Simulation summary

| Compound | Symmetry | System | Method | Remark | Result |
|---|---|---|---|---|---|
| Ba(OH)Br | Pnma | N on O's site | r²SCAN with HSE06 band edges | - | (2+/+) CTL above the VBM 1.40 eV; (2+/+) CTL below the CBM 4.35 eV; (+/0) CTL above the VBM 2.41 eV; (+/0) CTL below the CBM 3.34 eV; (0/−) CTL above the VBM 3.26 eV; (0/−) CTL below the CBM 2.49 eV |
| MgCdTe2 | P-4m2 | Pr on Cd's site | hybrid DFT (HSE06) | 4f levels left out | (+/0) CTL above the VBM 2.34 eV; (+/0) CTL below the CBM 0.03 eV; (0/−) CTL above the VBM 2.34 eV; (0/−) CTL below the CBM 0.02 eV |
| CuPt-ordered InGaP2 | R3m | Si on Ga's site | hybrid DFT (HSE06) | - | (+/0) CTL above the VBM 1.47 eV; (+/0) CTL below the CBM 0.01 eV |
| RbCdCl3 | Pnma | Mn on Cd's site | hybrid DFT (HSE06) | - | (2+/+) CTL above the VBM 0.06 eV; (2+/+) CTL below the CBM 5.06 eV; (+/0) CTL above the VBM 1.07 eV; (+/0) CTL below the CBM 4.04 eV |
| Cu$_{2}$CdSiSe$_{4}$ | Pmn2$_{1}$, no. 31 | In incorporated on the Cd sublattice | DD-RSH-CAM | - | (+/0) CTL above the VBM 1.80 eV; (+/0) CTL below the CBM 0.33 eV; (0/−) CTL above the VBM 1.82 eV; (0/−) CTL below the CBM 0.31 eV |
| Ge2SiAs3 | C2/m | C on As's site, site 4i at 0.04 0 0.33 | r²SCAN+rVV10 with HSE06 band edges | - | (0/−) CTL above the VBM 0.04 eV; (0/−) CTL below the CBM 1.06 eV |
| α-vanadium pentoxide | - | Ti incorporated on the vanadium sublattice | r²SCAN+rVV10 with HSE06 band edges | - | (2+/+) CTL above the VBM 1.25 eV; (+/−) CTL above the VBM 1.53 eV; (+/−) CTL below the CBM 1.73 eV |
| Mg$_{2}$Al$_{2}$S$_{5}$ | P$\bar{3}$m1, no. 164 | antisite Mg on the Al sublattice | r²SCAN+rVV10 with HSE06 band edges | further charges may be stable | (0/−) CTL above the VBM 0.75 eV; (0/−) CTL below the CBM 2.19 eV |